Computed values

Task: estimate the r2SCAN+U result for Ca2FeWO6 [P-1].
Answer: energy of formation -2.65 eV/atom

Task: estimate the r2SCAN+rVV10 result for KLi2NpBr6 [R3].
Answer: energy of formation -1.83 eV/atom

Q: What does r2SCAN give for Y6BiSe3S2 [C2/m]?
A: The energy of formation is -1.90 eV/atom.

Q: What does r2SCAN+rVV10 give for Ag3HfS4 [P-43m]?
A: The energy of formation is -0.54 eV/atom.

Q: What does r2SCAN+rVV10 give for TeSeO4 [Pmmn]?
A: The energy of formation is -0.86 eV/atom.

Task: estimate the r2SCAN result for Pd7SbTe2 [I4/mmm].
Answer: energy of formation -0.30 eV/atom

Q: What does r2SCAN give for TiCoPd2 [P4/mmm]?
A: The energy of formation is -0.42 eV/atom.

Q: What does r2SCAN+rVV10 give for LiRaPo2 [P4/nmm]?
A: The energy of formation is -1.23 eV/atom.

Q: What does r2SCAN+U give for Ag2Cu2F7 [Cm]?
A: The energy of formation is -1.50 eV/atom.

Task: estimate the r2SCAN+U result for HfVO4 [C2/m].
Answer: energy of formation -3.13 eV/atom

Task: estimate the r2SCAN+rVV10 result for AcH2I3 [C2/m].
Answer: energy of formation -1.11 eV/atom

Task: estimate the r2SCAN result for strontium orthoborate [Pnnm].
Answer: energy of formation -3.04 eV/atom

Q: What does r2SCAN+rVV10 give for MnP2S6 [R3]?
A: The energy of formation is -0.42 eV/atom.

Task: estimate the r2SCAN result for TlB3O6 [C2].
Answer: energy of formation -2.09 eV/atom

Task: estimate the r2SCAN result for Fr3Li2F5 [Fmm2].
Answer: energy of formation -2.87 eV/atom

Task: estimate the r2SCAN result for Ce3Pr4PmN8 [R-3m].
Answer: energy of formation -1.61 eV/atom